the transition state of the gas-phase silylation Pt(acac)2 + SiH2Cl2 → Pt(SiHCl2)(acac) + Hacac, singlet path, step 2 of 2; Hacac: acetylacetone (enol), acac: acetylacetonate
functional: ωB97X-D3(BJ)
H–O separation for the bond created by the reaction: 1.88 angstrom
MBO of the H–O bond that forms in the reaction: 0.05

the transition state of the gas-phase reaction Mo((CH3)3CN)2(N(CH3)2)2 + SiH3OH → Mo((CH3)3CNH)((CH3)3CN)(N(CH3)2)2(OSiH3), singlet path; second reactant: a molecular model of a lone silanol, in its smallest model; surface modeled: silica
functional: ωB97X-D3(BJ)
d(H–O) of the breaking bond: 1.22 angstrom
MBO(H–O) for the breaking bond: 0.46
forming Mo–O bond length: 2.62 angstrom
Mayer bond order between the bond-forming Mo and O atoms: 0.30
forming H–N bond length: 1.26 angstrom
Mayer bond order between the bond-forming H and N atoms: 0.41

transition state of the gas-phase protolysis MoO2(acac)2 + HN(CH3)2 → MoO2(N(CH3)2)(acac) + Hacac, singlet path; Hacac: acetylacetone (enol), acac: acetylacetonate
functional: ωB97X-D3(BJ)
forming H–O bond length: 1.03 angstrom
Mayer bond order between the bond-forming H and O atoms: 0.80

reactant complex of the gas-phase protolysis Cu(dmap)2 + HCOOH → Cu(HCOO)(dmap) + Hdmap, doublet; Hdmap: 1-dimethylamino-2-propanol, dmap: 1-dimethylamino-2-propoxide
functional: ωB97X-D3(BJ)
H–O separation for the bond created by the reaction: 1.45 angstrom
MBO of the H–O bond that forms in the reaction: 0.22